Calculated properties

Ni2AuAl [Pmmn]; r2SCAN; electric field gradient (EFG) V_zz at nickel nuclei: 0.92 ×10²¹ V/m²; EFG asymmetry (Ni): 0.65; absolute value of the nuclear quadrupole coupling constant of nickel: 3.60 MHz; Ni NQR frequency ν_NQR (highest line): 1.92 MHz; electric field gradient (EFG) V_zz at aluminum nuclei: 0.29 ×10²¹ V/m²; EFG asymmetry (Al): 0.23
NaAgOsBr6 [P-31c]; r2SCAN+rVV10 shifted to the HSE06 gap; calculated E_onset − E_g: 0.06 eV; photon energy hν at the 10 per micron onset of direct absorption: 1.34 eV; direct optical absorption coefficient α at λ = 589 nm: 4.6 per μm; η_max of an ideal 0.5 μm thick solar cell (direct transitions only): 31.4 %
LaRhGeN [P4/nmm]; r2SCAN; density of states at the Fermi level: 0.33 per eV per atom
FeInF6 [P-31c]; r2SCAN+U; C11: 63.3 GPa; C12: 20.3 GPa; C13: 39.1 GPa; C33: 111 GPa; C44: 56.6 GPa; C15: 7.1 GPa